transition-state theory on RPBE with r2SCAN+rVV10's prefactor gives Ag_1 on Cu(110) (remark: the same calculation in r2SCAN+rVV10 missed its lab check on barriers) a rate per path of hopping in the easiest direction (25 °C) of 1.8e+08 s⁻¹, a rate per path of hopping in the easiest direction (100 °C) of 1.2e+09 s⁻¹, a rate per path of hopping in the easiest direction (250 °C) of 9.3e+09 s⁻¹ and a rate per path of hopping in the easiest direction (400 °C) of 3e+10 s⁻¹.